First-principles data

BaTiTe3 (space group P63/mmc) by PBE => DOS near EF (about ±0.4 eV) 0.496 states/eV per atom